Computed values

1. ZrNb3Al2C2 (11-20) (space group P3m1, trigonal), thickness t = 4.7 Å: PBEsol density of states within about 0.2 eV of the Fermi level 0.714 states/eV per atom
2. Ag3Al7, (110) thin film, ~12 Å slab cut parallel to {551} of the cubic parent structure, with Sn occupying the outermost Al sites: HSE06 (remark: doubtful) density of states within about 0.2 eV of the Fermi level 0.274 states/eV per atom
3. CrRu2 (100) (space group Pnma, orthorhombic), thickness t = 7.7 Å: TM density of states within about 0.2 eV of the Fermi level 1.144 states/eV per atom
4. YNi4GaAl2 (10-10) (space group R-3m, rhombohedral), thickness t = 5.8 Å: HSEsol density of states within about 0.2 eV of the Fermi level 0.365 states/eV per atom
5. Y2InN (001) (space group Cmcm, orthorhombic), thickness t = 7.2 Å: HSE06 density of states within about 0.2 eV of the Fermi level 0.534 states/eV per atom
6. Zr2CoGe (100) (space group P21/m, monoclinic), thickness t = 10.1 Å: HSE06 density of states within about 0.2 eV of the Fermi level 0.495 states/eV per atom
7. Rh2Pd (0001) (space group P-3m1, trigonal), thickness t = 13.2 Å: HSE06 density of states within about 0.2 eV of the Fermi level 1.020 states/eV per atom
8. Sc3NiAl3Si2, (10-10) film, about 11 Å thick (on the ordered crystal's own axes), with Y for the outermost Sc: PBEsol density of states within about 0.2 eV of the Fermi level 0.320 states/eV per atom
9. HfPd3Al2 (10-10) (space group P-3m1, trigonal), thickness t = 11.5 Å: r2SCAN density of states within about 0.2 eV of the Fermi level 0.471 states/eV per atom
10. Sr4Au2N (100) (space group I4/mmm, tetragonal), thickness t = 12.6 Å: BEEF-vdW density of states within about 0.2 eV of the Fermi level 0.526 states/eV per atom
11. Fe3Al2B2 (110) (space group Cmmm, orthorhombic), thickness t = 5.7 Å: HSE06 density of states within about 0.2 eV of the Fermi level 0.194 states/eV per atom, spin polarisation near the Fermi level 24.10 %, largest spin moment on one atom 2.875 μB
12. MgZrSb (100) (space group P4/nmm, tetragonal), thickness t = 10.8 Å: PBEsol density of states within about 0.2 eV of the Fermi level 0.507 states/eV per atom
13. LaScNiP2 (10-10) (space group P63mc, hexagonal), thickness t = 10.4 Å: PBEsol density of states within about 0.2 eV of the Fermi level 0.569 states/eV per atom
14. AuCu2InSn4 (11-20) (space group P-3m1, trigonal), thickness t = 10.8 Å: LDA density of states within about 0.2 eV of the Fermi level 0.429 states/eV per atom
15. HfNb2N (space group P4/nmm, tetragonal): mBEEF density of states within about 0.2 eV of the Fermi level 0.780 states/eV per atom
16. Rb2NaHgF6 (100) (space group I4/m, tetragonal), thickness t = 12.3 Å: r2SCAN+SOC density of states within about 0.2 eV of the Fermi level 0.798 states/eV per atom
17. SrPt2SnAs (space group P21/m), (010) surface, 8.9 Å film: PBEsol density of states within about 0.2 eV of the Fermi level 0.508 states/eV per atom
18. YNiGe2 (100) (space group Cmcm, orthorhombic), thickness t = 8.1 Å: LDA density of states within about 0.2 eV of the Fermi level 0.577 states/eV per atom
19. Pt4Sn (space group Imma), (001) surface, 7.3 Å film: r2SCAN+SOC density of states within about 0.2 eV of the Fermi level 0.939 states/eV per atom
20. CaAu2Zn5 (100) (space group Immm, orthorhombic), thickness t = 9.5 Å: HSE06 density of states within about 0.2 eV of the Fermi level 0.384 states/eV per atom
21. VCoGe (100) (space group Pnma, orthorhombic), thickness t = 14.9 Å: r2SCAN density of states within about 0.2 eV of the Fermi level 0.578 states/eV per atom
22. TiTaMo3 (010) (space group Fmm2, orthorhombic), thickness t = 6.8 Å: r2SCAN (remark: doubtful: the average over energy may be far from the value at the Fermi level itself, and can even change the other way) density of states within about 0.2 eV of the Fermi level 1.077 states/eV per atom
23. CrNi2 (space group I4/mmm, tetragonal): r2SCAN+rVV10 density of states within about 0.2 eV of the Fermi level 1.097 states/eV per atom, mean Fermi velocity 2.970 10⁵ m/s
24. Ru5Pt4 (001) (space group I4/mmm, tetragonal), thickness t = 7.6 Å: PBEsol (remark: doubtful) density of states within about 0.2 eV of the Fermi level 1.146 states/eV per atom